[LAK with a full core hole on r2SCAN geometries] amorphous In-Zn oxide (In:Zn = 2:1), O atom (neighbours Zn at 1.96 Å (which has 4 O), Zn at 2.01 Å (5 O), In at 2.09 Å (5 O), In at 2.52 Å (6 O)), defect-free, quenched sample 2, 1 eV broadening, energy scale calibrated to ZnO's measured peak (remark: such values missed their lab check; a learned potential made the glass): O K-edge absorption onset at a cross section of 0.25 Mb = 531.57 eV, centre of gravity of the oxygen K-edge X-ray absorption spectrum over 528–548 eV = 538.16 eV, energy position E_max of the only O K-edge XAS maximum = 534.9 eV
[r2SCAN with a full core hole] amorphous In-Ga-O with In:Ga = 1:1, O atom (neighbours Ga at 1.83 Å (which has 4 O), Ga at 1.90 Å (4 O), In at 2.13 Å (6 O)), undefected host, quenched structure no. 6, broadening width 1 eV, energies corrected to reproduce the experimental peak in ZnO (remark: such values missed their lab check; a learned potential made the glass): O K-edge absorption onset at a cross section of 0.25 Mb = 532.17 eV, centre of gravity of the oxygen K-edge X-ray absorption spectrum over 528–548 eV = 538.71 eV, O K-edge XAS peak position (1st of 3 peaks) = 536.2 eV, O K-edge NEXAFS peak energy (2nd peak out of 3) = 538.6 eV, E_peak (O K-edge absorption, peak 3 of 3) = 543.5 eV
[LAK with a full core hole on r2SCAN geometries] amorphous oxide with a metal composition of In:Ga:Zn = 2:3:1, O atom (of a hydroxyl; neighbours Ga at 2.03 Å (which has 5 O), Ga at 2.05 Å (6 O), Ga at 2.28 Å (6 O); H at 0.978 Å; 0.98 Å from the defect) at interstitial H (charge +1; as a hydroxyl; nearest metals Ga at 2.4 Å, Ga at 2.5 Å, In at 2.7 Å, Ga at 2.9 Å and Ga at 3.0 Å), broadening of 1 eV, energy axis shifted so the ZnO peak matches experiment (remark: such values missed their lab check; a learned potential made the glass): O K-edge absorption onset at a cross section of 0.25 Mb = 534.55 eV, centre of gravity of the oxygen K-edge X-ray absorption spectrum over 528–548 eV = 539.56 eV, O K-edge XAS peak position (1st of 2 peaks) = 536.5 eV, O K-edge NEXAFS peak energy (2nd peak out of 2) = 540.6 eV
[LAK with a full core hole on r2SCAN geometries] amorphous oxide with a metal composition of In:Ga:Zn = 2:2:1, O atom (neighbours Ga at 1.96 Å (which has 4 O), Zn at 2.01 Å (4 O), Zn at 2.09 Å (4 O), In at 2.14 Å (5 O)), undefected host, quenched structure no. 5, broadening width 1 eV, energies corrected to reproduce the experimental peak in ZnO (remark: such values missed their lab check; a learned potential made the glass): O K-edge absorption onset at a cross section of 0.25 Mb = 532.44 eV, centre of gravity of the oxygen K-edge X-ray absorption spectrum over 528–548 eV = 538.11 eV, O K-edge XAS peak position (1st of 3 peaks) = 534.5 eV, O K-edge NEXAFS peak energy (2nd peak out of 3) = 537.6 eV, E_peak (O K-edge absorption, peak 3 of 3) = 543.8 eV
[LAK with a full core hole on r2SCAN geometries] amorphous In-Ga-O with In:Ga = 1:5, O atom (neighbours Ga at 1.84 Å (which has 4 O), Ga at 1.88 Å (6 O), Ga at 1.98 Å (6 O)), defect-free cell from quench 3, reconstructed into a lower-energy geometry, 1 eV spectral smearing, energy scale anchored to the experimental peak of ZnO (remark: such values missed their lab check; a learned potential made the glass): O K-edge absorption onset at a cross section of 0.25 Mb = 532.63 eV, centre of gravity of the oxygen K-edge X-ray absorption spectrum over 528–548 eV = 539.26 eV, O K-edge XAS peak position (1st of 2 peaks) = 535.1 eV, O K-edge NEXAFS peak energy (2nd peak out of 2) = 540.0 eV
[r2SCAN with a full core hole] amorphous Ga-Zn-O with Ga:Zn = 2:1, O atom (neighbours Ga at 1.84 Å (which has 4 O), Ga at 1.87 Å (4 O), Ga at 1.88 Å (4 O)), undefected host, quenched structure no. 1, broadening width 1 eV, energies corrected to reproduce the experimental peak in ZnO (remark: such values missed their lab check; a learned potential made the glass): O K-edge absorption onset at a cross section of 0.25 Mb = 533.39 eV, centre of gravity of the oxygen K-edge X-ray absorption spectrum over 528–548 eV = 538.93 eV, O K-edge XAS peak position (1st of 3 peaks) = 535.2 eV, O K-edge NEXAFS peak energy (2nd peak out of 3) = 538.4 eV, E_peak (O K-edge absorption, peak 3 of 3) = 547.2 eV
[r2SCAN with half a core hole] amorphous InGaZnO4 of low density (5.53 g/cm³), O atom (neighbours Ga at 1.98 Å (which has 5 O), In at 2.08 Å (5 O), In at 2.24 Å (6 O), Zn at 2.30 Å (5 O)), defect-free, quenched sample 7, 1 eV broadening, energy scale calibrated to ZnO's measured peak (remark: such values missed their lab check; a learned potential made the glass): O K-edge absorption onset at a cross section of 0.25 Mb = 531.65 eV, centre of gravity of the oxygen K-edge X-ray absorption spectrum over 528–548 eV = 538.33 eV, energy position E_max of the only O K-edge XAS maximum = 534.6 eV
[LAK with a full core hole on r2SCAN geometries] a-In2O3, O atom (of a hydroxyl; neighbours In at 2.17 Å (which has 6 O), In at 2.21 Å (5 O), In at 2.38 Å (6 O); H at 0.971 Å; 0.97 Å from the defect) at interstitial H (charge +1; as a hydroxyl; nearest metals In at 2.7 Å, In at 2.7 Å, In at 2.7 Å, In at 3.2 Å and In at 3.8 Å), broadening of 1 eV, energy axis shifted so the ZnO peak matches experiment (remark: such values missed their lab check; a learned potential made the glass; the structure isn't a minimum in HSE06): O K-edge absorption onset at a cross section of 0.25 Mb = 533.53 eV, centre of gravity of the oxygen K-edge X-ray absorption spectrum over 528–548 eV = 539.22 eV, O K-edge XAS peak position (1st of 3 peaks) = 535.5 eV, O K-edge NEXAFS peak energy (2nd peak out of 3) = 539.2 eV, E_peak (O K-edge absorption, peak 3 of 3) = 544.2 eV
[LAK with a full core hole on r2SCAN geometries] amorphous In-Ga oxide (In:Ga = 3:1), O atom (neighbours In at 2.06 Å (which has 6 O), In at 2.11 Å (6 O), In at 2.20 Å (6 O), In at 2.27 Å (5 O)), defect-free, quenched sample 5, 1 eV broadening, energy scale calibrated to ZnO's measured peak (remark: such values missed their lab check; a learned potential made the glass): O K-edge absorption onset at a cross section of 0.25 Mb = 532.01 eV, centre of gravity of the oxygen K-edge X-ray absorption spectrum over 528–548 eV = 538.34 eV, O K-edge XAS peak position (1st of 2 peaks) = 534.2 eV, O K-edge NEXAFS peak energy (2nd peak out of 2) = 537.0 eV
[r2SCAN with a full core hole] amorphous oxide with a metal composition of In:Ga:Zn = 1:4:1, O atom (neighbours Zn at 1.89 Å (which has 4 O), In at 2.01 Å (5 O), In at 2.12 Å (6 O)), undefected host, quenched structure no. 5, broadening width 1 eV, energies corrected to reproduce the experimental peak in ZnO (remark: such values missed their lab check; a learned potential made the glass): O K-edge absorption onset at a cross section of 0.25 Mb = 531.39 eV, centre of gravity of the oxygen K-edge X-ray absorption spectrum over 528–548 eV = 538.45 eV, O K-edge XAS peak position (1st of 4 peaks) = 533.4 eV, O K-edge NEXAFS peak energy (2nd peak out of 4) = 537.0 eV, E_peak (O K-edge absorption, peak 3 of 4) = 541.3 eV, oxygen K-edge absorption peak energy (4th of 4 peaks) = 547.0 eV
[r2SCAN with a full core hole] a-Ga2O3, O atom (neighbours Ga at 1.84 Å (which has 4 O), Ga at 1.86 Å (5 O), Ga at 2.04 Å (5 O)), undefected host, quenched structure no. 5, broadening width 1 eV, energies corrected to reproduce the experimental peak in ZnO (remark: such values missed their lab check; a learned potential made the glass): O K-edge absorption onset at a cross section of 0.25 Mb = 532.68 eV, centre of gravity of the oxygen K-edge X-ray absorption spectrum over 528–548 eV = 538.75 eV, O K-edge XAS peak position (1st of 3 peaks) = 534.5 eV, O K-edge NEXAFS peak energy (2nd peak out of 3) = 537.9 eV, E_peak (O K-edge absorption, peak 3 of 3) = 540.5 eV
[r2SCAN with a full core hole] amorphous In-Ga-Zn oxide (In:Ga:Zn = 5:1:3), O atom (neighbours Ga at 1.84 Å (which has 4 O), Zn at 1.94 Å (4 O), Zn at 2.20 Å (5 O), Zn at 2.40 Å (5 O); 3.26 Å from the defect) at an O vacancy (charge +2; the missing O was bonded to 2 In and 2 Zn; nearest metals Zn at 2.4 Å, In at 2.6 Å, Zn at 2.6 Å, In at 2.7 Å and In at 3.3 Å), 1 eV broadening, energy scale calibrated to ZnO's measured peak (remark: such values missed their lab check; a learned potential made the glass; includes a lasting rearrangement of the glass): O K-edge absorption onset at a cross section of 0.25 Mb = 531.50 eV, centre of gravity of the oxygen K-edge X-ray absorption spectrum over 528–548 eV = 538.29 eV, O K-edge XAS peak position (1st of 2 peaks) = 534.8 eV, O K-edge NEXAFS peak energy (2nd peak out of 2) = 537.7 eV